Compound & Symmetry & Case & Method & Remark & Result \\
\hline
EuCd$_2$Sb$_2$ & P-3m1 & neutral Cd interstitial, 30-atom cell, from the pure elements & DFT (r2SCAN) & doubtful: it includes the strain energy of another functional's geometry & defect formation energy 1.9 eV \\
ordered Mg$_{0.375}$Cd$_{0.375}$Zn$_{0.25}$O & Amm2 & neutral antisite Mg on the Cd sublattice (site 1 of 2), 32-atom cell & DD-r2SCANH & - & calculated widest gap near the Fermi level 2.920 eV; calculated gap between filled and empty levels 2.920 eV \\
BaMgIn3Ga & P3m1 & - & DFT (r2SCAN) & - & density 5.739 g/cm³; mean distance to the nearest neighbour 3.065 Å; lattice constant a 4.972 Å; lattice constant c 7.783 Å; mean distance from Ga to its 7 nearest neighbours 3.026 Å; mean distance from In to its 7 nearest neighbours 3.073 Å \\
Co$_3$Si & P6$_3$/mmc & substitutional Ag impurity at the Si site, 1 in 6 & DFT (r2SCAN) & - & lattice constant a 4.982 Å; lattice constant c 4.070 Å; mean distance from the doped site to its 12 nearest neighbours 2.542 Å; change in volume per atom 7.998 % \\
CaPd2PAs & I4mm & - & DFT (LDA) & - & density of states within about 0.4 eV of the Fermi level 0.415 states/eV per atom \\
RbCu$_2$VS$_4$ & Ama2 & substitutional Te impurity at the S site (next to 2 Cu and 1 V), 1 in 16 & hybrid DFT (HSE06) & - & substitution energy 0.9 eV \\
NbWMo$_2$Si$_8$ & P4/mmm & neutral Nb monovacancy, 48-atom cell & DFT (r2SCAN) & - & density of states within about 0.4 eV of the Fermi level 0.220 states/eV per atom \\
ScAg$_5$O$_9$ & P1 & middle pair & PET-OMAD-S (machine-learned potential) & - & interaction energy of the pair (negative for attraction) -0.125 eV \\
MgZrSb2 & P-3m1 & - & DFT (PBEsol) & - & lowest optical phonon at the zone centre (negative if imaginary) 117.9 cm⁻¹ \\
Ni5Sn & Cmmm & (100) surface, 3.7 Å film & BEEF-vdW & doubtful: it includes the strain energy of another functional's geometry & surface energy 1.7 J/m² \\
MnFeAl$_2$ & I-4m2 & - & DFT (r2SCAN) & - & density of states within about 0.4 eV of the Fermi level 0.493 states/eV per atom; spin polarisation near the Fermi level -56.66 %; largest spin moment on one atom 3.179 μB \\
K$_2$BaCd$_2$Te$_4$ & C2/m & - & DFT (PBEsol) & - & bulk modulus 11 GPa \\
ordered In$_{0.2}$Al$_{0.8}$P$_{0.4}$As$_{0.6}$ & Imm2 & substitutional Mg impurity at the Al site (site 1 of 4), 1 in 12 & DFT (PBEsol) & - & substitution energy 0.8 eV \\
AlB$_2$ (aluminum diboride) & - & (10-11) slab, about 10 Å thick, with Ti for the outermost Al & hybrid DFT (HSE06) & - & work function 4.3 eV \\
In$_5$Al & Cmmm & (010) surface, 13.2 Å film & DFT (PBEsol) & doubtful & density of states within about 0.2 eV of the Fermi level 0.431 states/eV per atom \\
Sr$_6$TaO$_8$ & Fm-3m & substitutional Pb impurity at the Sr site, 1 in 12 & r2SCAN+SOC & - & density of states within about 0.4 eV of the Fermi level 0.041 states/eV per atom \\